{"formula": "In₃PS₂", "sg": "No. 156", "case": "gap: HSE06, wavelength: 589, thickness: 500", "xc": "PBE with spin-orbit coupling, by independent particles and with the shift to HSE06's gap", "electronic part of the relative permittivity at the IPA level with spin-orbit effects": 8.20}